First-principles data

Q: What does PBE+SOC give for NbZr5N6 (P-3m1, No. 164) (in the unit cell of Ti5NbN6)?
A: The electronic density of states near the Fermi level (within about 0.4 eV) is 0.283 states/eV per atom.

Q: What does PBEsol give for Pt4Ni4Ge3Sn5 (Pm)?
A: The electronic density of states near the Fermi level (within about 0.4 eV) is 0.441 states/eV per atom.

Task: estimate the r²SCAN result for Zr2Al3C4 (P63/mmc) (+1.5% shear strain between [0001] and [11-20]).
Answer: electronic density of states near the Fermi level (within about 0.4 eV) 0.105 states/eV per atom, strain energy 1.476 meV/atom and σ_shear 2.640 GPa

Task: estimate the PBE result for NbTaZrN3 (C2/c, No. 15) (uniaxial strain ∥ [001]: +0.5%).
Answer: electronic density of states near the Fermi level (within about 0.4 eV) 0.347 states/eV per atom, strain energy 0.290 meV/atom and uniaxial stress (tension positive) 1.593 GPa

Q: What does PBEsol give for Nb3HfSe8 (Cmmm, No. 65)?
A: The electronic density of states near the Fermi level (within about 0.4 eV) is 0.567 states/eV per atom.

Q: What does PBEsol give for In6P2As3Sb (P3m1, No. 156)?
A: The electronic density of states near the Fermi level (within about 0.4 eV) is 0.452 states/eV per atom.

Q: What does PBE give for V3TiO8 (Pmm2, No. 25) (remark: doubtful: the cells may differ in a second way, such as a distortion that only some of them made, so their differences needn't come from the stated change)?
A: The electronic density of states near the Fermi level (within about 0.4 eV) is 0.420 states/eV per atom, the electron spin polarization in an energy window around E_F is 85.92 % and the total energy with respect to the Immm-ordered phase is -7.233 meV/atom.

Q: What does LDA give for Ni2CoB3 (C2/m, No. 12) (at 3 GPa)?
A: The electronic density of states near the Fermi level (within about 0.4 eV) is 0.357 states/eV per atom.

Task: estimate the revTPSS result for Nb3Hf3C2N4 (C2/m, No. 12) (C2/m site ordering, fraction of unlike pairs = 33%).
Answer: electronic density of states near the Fermi level (within about 0.4 eV) 0.347 states/eV per atom

Task: estimate the vdW-DF-cx result for InSbTe3 (P-1, No. 2).
Answer: electronic density of states near the Fermi level (within about 0.4 eV) 0.293 states/eV per atom

Task: estimate the r²SCAN result for Al10MoNb (R-3, No. 148) (uniaxial strain ∥ [0001]: -1%).
Answer: electronic density of states near the Fermi level (within about 0.4 eV) 0.197 states/eV per atom

Task: estimate the PBEsol result for Pt6Ta5Ti (P2/m, No. 10) (at 12 GPa).
Answer: electronic density of states near the Fermi level (within about 0.4 eV) 0.600 states/eV per atom